DFT results

Formula; Symmetry; Functional; Result
Li3BaCrN3; R-3; hybrid DFT (HSE06); calculated E_g (direct) 1.58 eV
TlGaOS; Pca21; hybrid DFT (HSE06); "calculated E_g (direct) 2.17 eV; calculated E_g (with SOC) 1.83 eV; calculated minimum direct band gap with spin-orbit coupling 2.01 eV"
chernovite (YAsO4); -; hybrid DFT (HSE06); "calculated E_g (direct) 6.11 eV; calculated E_g (with SOC) 6.11 eV"
Ba5Ru3O12; Pnma; hybrid DFT (HSE06); calculated E_g (direct) 1.83 eV
C16H10AgF6N4O2Sb; P-1; hybrid DFT (HSE06); "calculated E_g (direct) 3.94 eV; calculated E_g (with SOC) 3.92 eV; calculated minimum direct band gap with spin-orbit coupling 3.92 eV"
Rb2ZnGeSe4; I-42m; r2SCAN+rVV10; calculated E_g (direct) 2.37 eV
SrFeGe; P4/nmm; hybrid DFT (HSE06); calculated E_g (direct) 0.41 eV
Ag3HS2; R-3m; DFT (r2SCAN); calculated E_g (direct) 1.95 eV